Computed values

r2SCAN ΔSCF run on monoclinic ZrO2 (P21/c), N on O's site next to Nb on Zr's site, charge 0, on the O site with 4 Zr at 2.15 to 2.27 Å, atom: Nb with 1 N at 1.95 Å and 6 O at 1.97 to 2.26 Å, part of the defect (remark: such values missed their lab check, which had only other elements) finished: ΔEB(Nb 3d) relative to Nb_Zr (q = +1) = -0.92 eV, initial-state contribution to the Nb 3d core-level shift relative to substitutional Nb on the Zr site in charge state +1 = -0.80 eV, final-state contribution to the Nb 3d core-level shift relative to Nb on the Zr site in charge state +1 = -0.12 eV